PET-OMAD-S (machine-learned potential) predicts that Ga6Sb3Se2S (C2/m) (remark: doubtful: the cell and its end members may not have kept one structure) has an energy relative to the composition-weighted average of Ga2SbSe and Ga2SbS in their R-3m forms of 1.714 meV per atom.
HISS predicts that Ga6Sb3SeS2 (C2/m) (remark: doubtful: the cell and its end members may not have kept one structure) has an energy relative to the composition-weighted average of Ga2SbSe and Ga2SbS in their R-3m forms of 0.803 meV per atom.